Simulation summary

crystal; space group; case; functional; substitution energy [eV]
LaCoBN; P4/nmm; Al substituting for B, 1 in 8; r2SCAN; 1.11
Ga2B4As3Sb3; P3m1; Si substituting for B (site 3 of 4), 1 in 12; r2SCAN; 1.19